Computed values

Q: What does PET-MAD-S 1.6 (machine-learned potential) give for cubic BiTiO3 (space group Pm-3m) (external pressure of 4 GPa)?
A: The volume per atom is 12 Å3/atom.

Q: What does SevenNet-0 (machine-learned potential) give for orthorhombic KScNb2O6 (space group Amm2)?
A: The volume per atom is 13 Å3/atom.